Calculated properties

[r2SCAN+rVV10] Al2TaNbO8 [Cm]: calculated electronic band gap = 3.49 eV
[GGA-PBE] rock salt strontium sulphide(110) surface [Fm-3m], 8.6-Å-thick slab: calculated electronic band gap = 2.22 eV; vs experiment: bulk SrS (Fm-3m): band gap = 4.1 eV (298 K)
[PW91] ordered Hf0.25Zr0.5Ti0.25O2 [I-42m]: calculated electronic band gap = 3.47 eV
[GGA-PBEsol] SnPtSe(001) surface [P213], 12.7-Å-thick slab: calculated electronic band gap = 0.40 eV
[WC] Cd2HgSTe2 [Imm2], (010) surface, 4.5 Å film: calculated electronic band gap = 1.42 eV
[DFT-LDA] Bi7SbTe12 [R3m]: calculated electronic band gap = 0.18 eV
[optB88-vdW] Nb2CN [Amm2]: calculated electronic band gap = 0.00 eV
[PBE+D4] ordered KCl0.5Br0.5(11-20) surface [R-3m], 9.2-Å-thick slab: calculated electronic band gap = 4.00 eV
[GGA-PBEsol] CaCsBrCl2 [P4/mmm]: calculated electronic band gap = 4.75 eV
[PBE0@PBE] CdI2-type magnesium dichloride, free-standing 2D crystal, N = 3 layers: calculated electronic band gap = 7.91 eV; vs experiment: bulk MgCl2 (R-3m): band gap = 9.2 eV
[DFT-LDA] B27 titanium monosilicide(100) surface, 9.6-Å-thick slab: calculated electronic band gap = 0.00 eV; vs experiment: bulk TiSi (Pnma): band gap = 0 eV (metallic, no gap)
[GGA-PBE] Nb2SC MAX phase(11-20) surface, 4.9-Å-thick slab: calculated electronic band gap = 0.00 eV; vs experiment: bulk Nb2SC (P63/mmc): band gap = 0 eV (a metal, no gap)
[GGA-PBE] ordered Zr0.2Ti0.8N(001) surface [Immm], 15.3-Å-thick slab: calculated electronic band gap = 0.00 eV
[optB86b-vdW] Mo3Se5Te [Cm], sheet, 1 layer: calculated electronic band gap = 1.40 eV
[PBE0@PBE] ordered Mg0.6Zn0.4O [Immm]: calculated electronic band gap = 4.90 eV
[DFT-LDA] SnAsSe3 [R-3], free-standing 2D crystal, 1L nanosheet: calculated electronic band gap = 0.61 eV